KScHg2F8 (space group Cm, No. 8)
functional: PET-MAD-S 1.6 (machine-learned potential)
lowest zone-center optical phonon frequency (negative if imaginary): 11.59 cm^-1

InAlO3 (space group R-3, No. 148)
functional: PBEsol
heat of formation: -2.4 eV per atom

InCuO (space group Cmme, No. 67)
functional: PBE
remark: doubtful: it relaxed to a cell whose proportions differ from the given one's by over 8%
heat of formation: -0.4 eV per atom

LuGa2AlO6 (space group Cm, No. 8), on the lattice of ScGa2AlO6
functional: PBEsol
mean nearest-neighbor separation: 1.897 Å
mean distance between the lutetium site and the 6 closest atoms: 2.135 Å

SnSi2 (space group I4/mmm, No. 139)
functional: PET-OMAD-S (machine-learned potential)
energy relative to the I-4m2 phase: 177.8 meV atom⁻¹

PbZrBr6 (space group P312, No. 149)
functional: LDA
calculated direct gap E_g,dir: 2.482 eV

ordered W0.5Mo0.5N (space group P3m1, No. 156), +2% biaxial strain in the (10-10) plane
functional: rVV10
N(E) within ~0.2 eV of E_F: 0.731 states/eV per atom
energy difference ΔE with respect to the unstrained lattice: 12.60 meV atom⁻¹
average in-plane stress (tensile positive): 8.534 GPa

SrF2 (space group Pnma)
functional: HSE06@PBE
calculated direct gap E_g,dir: 9.107 eV